orthorhombic Y3Si2 (space group Immm, No. 71) by r2SCAN → interband ε2 (0.5 eV) 71, interband ε2 (0.75 eV) 35, interband ε2 (1 eV) 20, interband ε2 (1.25 eV) 12, interband ε2 (1.5 eV) 12, interband ε2 (2 eV) 16
triclinic C10H28Co2N2O18 (space group P-1, No. 2) by r2SCAN+U+rVV10 → net magnetic moment 0.00 μB per atom
β-LiUO2(AsO4) (space group P-1, No. 2) by r2SCAN → elastic constant (C45) -5.0 GPa, elastic constant (C46) -0.1 GPa, elastic constant (C56) -1.7 GPa
triclinic C14H10O2 (space group P-1, No. 2) by r2SCAN+rVV10 shifted to the HSE06 gap → onset of direct absorption at 1 per μm 3.33 eV, computed onset above band gap 0.00 eV, onset of direct absorption at 10 per μm 3.49 eV, direct absorption at 589 nm 0.00 per μm, efficiency of an ideal solar cell 0.5 μm thick by direct absorption 2.1 %
Ruddlesden–Popper Nd2Ti2O5S2 by r2SCAN shifted to the HSE06 gap (remark: 4f levels left out) → computed onset above band gap 0.79 eV, onset of direct absorption at 10 per μm 3.75 eV, direct absorption at 589 nm 0.013 per μm, efficiency of an ideal solar cell 0.5 μm thick by direct absorption 5.2 %
monoclinic Cs4Bi2CuCl12 (space group C2/m, No. 12) by r2SCAN+rVV10 → volume 30.4 Å³ per atom
Li2GaBS4 (space group I-4) by r2SCAN shifted to the HSE06 gap → refractive index at 589 nm (across c) 2.29, refractive index at 589 nm (along c) 2.30
ZrPd9Al2 (space group P4/mmm) by r2SCAN → electrons per atom (filled shells, Zr 4d) 2.8, band centre from the Fermi level (filled shells, Zr 4d) -3.03 eV, electrons per atom (filled shells, Pd 4d) 9.3, band centre from the Fermi level (filled shells, Pd 4d) -2.87 eV, electrons per atom (filled shells, Al 3p) 1.9, band centre from the Fermi level (filled shells, Al 3p) -3.87 eV